DFT results

When the calcium titanium nitride CaTi<sub>2</sub>N<sub>3</sub> (space group Immm, no. 71) is calculated with PET-OMat-S (machine-learned potential), the volume is 12 A^3/atom. We ran r²SCAN on KHCl2 (space group C2/m) and found that its volume is 31 A^3/atom. When MgScNi (space group Cmcm) is calculated with r2SCAN+rVV10, the volume is 18 A^3/atom. We ran GGA-PBEsol on ordered Ba<sub>0.5</sub>Ca<sub>0.5</sub>O (space group P-6m2, no. 187) and found that its volume is 17 A^3/atom.